## ZnSeF (space group C2, no. 5)
r2SCAN results
field gradient Vzz (Zn): -2.68 ×10²¹ V/m²
field gradient's asymmetry (Zn): 0.71
quadrupole coupling size (Zn): 7.91 MHz
highest NQR line (Zn): 2.19 MHz
field gradient Vzz (Se): 52.4 ×10²¹ V/m²
field gradient's asymmetry (Se): 0.13